Calculated properties

With r2SCAN+rVV10, we obtain for rhombohedral Hg-Ga-Al compound HgGa2Al2 (space group #166) a density of 7.09 g/cm³, an energy above competing phases of 122 meV/atom, a cohesive energy of 2.74 eV/atom and a states at Fermi level of 0.37 per eV per atom.

Calculations on tetragonal CaAg2O4 (calcium silver oxide) (space group #88) with r2SCAN with the gap of HSE06, with independent particles yield a film's extinction coefficient k at 365 nm of 0.62 and a film's refractive index n at 365 nm of 3.77.

With Boltzmann equation in r2SCAN, we obtain for monoclinic NaCoGe2O6 (space group #8) (temperature: 300) a mean lattice thermal conductivity at 300 K by the Boltzmann equation in r2SCAN of 11.29 W/(m K), a mean width of the phonons, as a share of their frequency, in r2SCAN at 300 K of 1.5 % and a share of the lattice thermal conductivity that is tunnelling between modes at 300 K by the Boltzmann equation in r2SCAN of 3.56 %.

Calculations on orthorhombic silicon monoselenide (SiSe) (space group #36) with r2SCAN+rVV10 yield a shear modulus of 21 GPa and a Young's modulus of 51 GPa.